DFT results

When CPbTiV [P-3m1] is calculated with PBEsol, the cell volume per atom is 14.6 Å^3/atom. When Ca6GeO8 [Fm-3m] is calculated with r2SCAN, the net magnetic moment μ is 0.00 μB per atom. We ran r2SCAN on Bi2Se2Te [Pnma] (gap: HSE06, wavelength: 589, thickness: 500) and found that its calculated E_P at the smallest direct gap is 2.17 eV. We ran r2SCAN on OScSn [P4/nmm] and found that its shear modulus is 34 GPa and its elastic modulus is 91 GPa.